Calculated properties

[DFT (PBEsol)] F3 Fe1 In1 (space group Pm-3m, no. 221), Pb atom occupying an In lattice site, 1-in-8 replacement: N(E) within ~0.4 eV of EF = 0.708 states/eV per atom, near-EF spin polarization = -98.71 %, total magnetic moment per cell = 31 μB, largest on-site spin moment = 3.445 μB
[HSE12s] SrW4O12 (space group Im-3m), neutral W interstitial, 34-atom cell (remark: doubtful: the cell's symmetry or starting geometry may have kept it from a lower structure): N(E) within ~0.4 eV of EF = 0.242 states/eV per atom
[HLE17] Pt4 Si3 Sr2 (space group C2, no. 5): N(E) within ~0.4 eV of EF = 0.561 states/eV per atom
[DFT (PBEsol)] Cu2C3S3 (space group P-1), Sn substituting for S (site 2 of 3), 1 in 12: N(E) within ~0.4 eV of EF = 0.240 states/eV per atom
[SCAN+rVV10] Ge4 Ni5 Pd3 (space group Pm, no. 6): N(E) within ~0.4 eV of EF = 0.483 states/eV per atom
[HISS] Ba3 O9 Pb2 Sc1 (space group P-3m1, no. 164): N(E) within ~0.4 eV of EF = 0.302 states/eV per atom
[r²SCAN+D3(BJ)] Bi4 In1 Se7 (space group P-3m1, no. 164), neutral missing Bi atom (site 1 of 2), 36 atoms/cell (remark: doubtful: the average over energy may be far from the value at the Fermi level itself, and can even change the other way): N(E) within ~0.4 eV of EF = 0.093 states/eV per atom
[HISS] Mo3Al2C (space group P4132), Mg substituting for Mo, 1 in 12: N(E) within ~0.4 eV of EF = 0.331 states/eV per atom
[r2SCAN meta-GGA] Hf1 Pd1 Zr2 (space group P4/mmm, no. 123): N(E) within ~0.4 eV of EF = 0.904 states/eV per atom
[r2SCAN meta-GGA] Au1 Bi2 Zr6 (space group P31m, no. 157), neutral H in an interstitial position, 27 atoms/cell: N(E) within ~0.4 eV of EF = 0.620 states/eV per atom
[r2SCAN meta-GGA] Ag3 Al6 Ga2 (space group R-3m, no. 166) (remark: doubtful): N(E) within ~0.4 eV of EF = 0.310 states/eV per atom
[r²SCAN+rVV10] Co7 Cu4 Ni1 (space group P3m1, no. 156), Pd atom occupying a Co lattice site (site 4 of 7), dopant: Pd, 14.3%: N(E) within ~0.4 eV of EF = 0.624 states/eV per atom, near-EF spin polarization = -49.11 %, total magnetic moment per cell = 11.28 μB, largest on-site spin moment = 1.961 μB